Simulation summary

K₄Zn₂Sn₁₂Ge₉ (space group P4₂/mmc) was studied in r2SCAN, where its density ρ equals 5.06 g/cm³, its signed distance to the hull of all other phases (positive above) equals 19 meV per atom and its atomisation energy per atom equals 3.14 eV atom⁻¹.

Within r2SCAN+rVV10, Hf2OS3 (space group P21/m) is found to have a cell volume per atom of 19.9 Å³/atom.

Within r2SCAN, Be₃In₂Te₄ (space group I4̄m2) (NM calculation) is found to have a density ρ of 5.46 g/cm³, an atomisation energy per atom of 3.16 eV atom⁻¹ and a total DOS at the Fermi energy of 0.081 per eV per atom.

Within Boltzmann equation in r2SCAN, InAl₁₁O₁₇ (space group P6₃/mmc) (temperature: 300) is found to have a mean phonon Γ/ω (r2SCAN, 300 K) of 1.8 % and a r2SCAN coherence fraction κC/(κP + κC) at room temperature of 13 %.

Within r2SCAN, BaMg(TeO₃)₂ (space group Pnma) is found to have a cell volume per atom of 15.5 Å³/atom.

Measurements on CaCO3 (R-3c) find a surface energy of 0.23 J/m² (single crystal, solid-vapour). Within r2SCAN, aragonite CaCO₃ (001) (space group Pnma) is found to have a γ_surf of 0.65 J m⁻².

Bi₂MgO₆ (space group P4₂/mnm) (temperature: 300, grain: 50, mass of: Mg, mass: 209.0) was studied in Boltzmann equation in r2SCAN, with Mg's mass set to 209, where its orientationally averaged lattice thermal conductivity κ_lat with boundary scattering in 50 nm grains and the mass of one element changed (r²SCAN-BTE, T = 300 K) equals 6.07 W m⁻¹ K⁻¹.

Co₄Be₁₆Al₃ (space group P4̄3m) was studied in r2SCAN, where its bulk modulus equals 141 GPa.

Within r2SCAN, MgSe₂ (space group Pnnm) is found to have a calculated minimum vertical gap between the valence and conduction bands of 1.61 eV.

Cd₂GeS₄ (space group Pnma) (temperature: 300) was studied in Boltzmann equation in PET-MAD, on a structure that the potential relaxed and DFT didn't, where its coherence fraction κC/κL at room temperature (MLIP, BTE) equals 19.60 %, its proportion of heat-carrying phonon scattering due to 4-phonon interactions at room temperature (Peierls-Boltzmann equation, machine-learning force field) equals 10.5 %, its MLIP-BTE mean free path Λ50 at 50% thermal conductivity accumulation at room temperature equals 22.0 nm, its phonon thermal conductivity along a at room temperature from the BTE with MLIP force constants equals 0.79 W m⁻¹ K⁻¹, its phononic thermal conductivity κph parallel to the crystallographic b axis at room temperature from the BTE with a machine learning potential (MLP) equals 1.09 W m⁻¹ K⁻¹ and its lattice contribution to the c-axis thermal conductivity at room temperature from Boltzmann transport theory with a machine learning potential (MLP) equals 1.51 W m⁻¹ K⁻¹.

C14 Laves phase KAu2 (space group P63/mmc) was studied in r2SCAN, where its phonon-limited resistivity at room temperature along the most conductive direction (r2SCAN) equals 20.10 μΩ cm, its resistivity anisotropy ρ_max/ρ_min (r2SCAN) equals 1.04, its ρph(77 K) from Ziman's formula with r2SCAN equals 4.79 μΩ cm, its temperature coefficient of resistivity (TCR) due to electron-phonon scattering at room temperature, calculated with r2SCAN equals 0.338 % per K, its Drude relaxation time at room temperature (r2SCAN) equals 10.0 fs and its intraband plasma energy at the r2SCAN level equals 4.86 eV.

RbAuAl2Te4 (space group P-1) was studied in r2SCAN, where its shear modulus μ equals 3 GPa and its modulus of elasticity equals 8 GPa.